Calculated properties

| Compound | Symmetry | System | Functional | Displacement of Cl off the lattice site [Å] |
|---|---|---|---|---|
| Ru | #194 | C-Cl pair, with C interstitial and Cl substituting off-center for Ru,, 96-site supercell, 4.78 Å apart, sharing no host neighbours, C beside 6 Ru, Cl beside 3 Ru | r2SCAN meta-GGA | 0.54 |